We ran TASK on r²SCAN geometries on bulk SiGe (F-43m) in which Zn substitutes for 6.25% of the Ge (N_Zn = 1.5×10²¹ cm⁻³) (non-SOC calculation, ordered alloy host at its undoped r2SCAN lattice constants, periodic neutral impurity array) (remark: not checked against measurements) and found that its impurity scattering potential for holes (rms matrix element times cell volume) at q = 0.80 Å⁻¹ and 0.36 eV from the valence band edge is 180 eV Å³.